- TaScMg2O6 [R3], point defect Zr_Sc, 1 in 4: r2SCAN+rVV10 total spin magnetic moment of the cell 1 μB, max. atomic spin moment ms 0.191 μB
- Ta2NaKO6 [Amm2], point defect Ti_Ta, 1 in 6: HISS total spin magnetic moment of the cell 1 μB
- NiIrRa2O6 [Fm-3m], point defect Cu_Ni, 1 in 4: mBEEF (remark: doubtful: the moment doesn't fit the electron count, so bands are partly filled on this k-mesh) total spin magnetic moment of the cell 18.84 μB, max. atomic spin moment ms 1.713 μB
- Cu2Sc2Ba3O5S2 [I4/mmm], point defect Pd_Cu, 1 in 4: SCAN+rVV10 (remark: doubtful: the moment doesn't fit the electron count, so bands are partly filled on this k-mesh) total spin magnetic moment of the cell 0.750 μB, max. atomic spin moment ms 0.235 μB
- Zn2Cd3MgO6 [Pm], point defect Fe_Zn (site 1 of 2), 1 in 4: r2SCAN+rVV10 (remark: doubtful: the moment doesn't fit the electron count, so bands are partly filled on this k-mesh) total spin magnetic moment of the cell 4.875 μB, max. atomic spin moment ms 3.777 μB
- AlCo3Sc2 [R-3m], point defect Cd_Al, 1 in 4: AM05+SOC (remark: doubtful: the result may owe much to the strain of another method's geometry) total spin magnetic moment of the cell 10.44 μB, max. atomic spin moment ms 1.030 μB, maximum absolute site-resolved orbital moment m_orb 0.073 μB
- Na2HOBr [P21/m], neutral H vacancy, 30-atom cell: PBEsol total spin magnetic moment of the cell 1 μB, max. atomic spin moment ms 0.847 μB
- half-Heusler IrNbGe, neutral point defect Ge_Nb, 24-atom cell: OFR2 (remark: doubtful: the moment doesn't fit the electron count, so bands are partly filled on this k-mesh) total spin magnetic moment of the cell 0.855 μB, max. atomic spin moment ms 0.052 μB
- SnNiCu2O4 [P2/m], point defect Mg_Cu (site 1 of 2), 1 in 8: r2SCAN (remark: doubtful: the moment doesn't fit the electron count, so bands are partly filled on this k-mesh) total spin magnetic moment of the cell 7.833 μB, max. atomic spin moment ms 1.660 μB
- GaIn2Sc3N6 [P-3m1], neutral point defect V_Sc (site 2 of 2), 36-atom cell: HSE06 (remark: doubtful) total spin magnetic moment of the cell 1 μB
- davemaoite (CaSiO3) [Pm-3m], point defect H_O, 1 in 24: PBEsol (remark: doubtful: the moment doesn't fit the electron count, so bands are partly filled on this k-mesh) total spin magnetic moment of the cell 0.854 μB, max. atomic spin moment ms 0.098 μB
- Na4AgI5 [R-3m], neutral I vacancy (site 2 of 3), 30-atom cell: LDA (remark: doubtful: the moment doesn't fit the electron count, so bands are partly filled on this k-mesh) total spin magnetic moment of the cell 0.868 μB, max. atomic spin moment ms 0.014 μB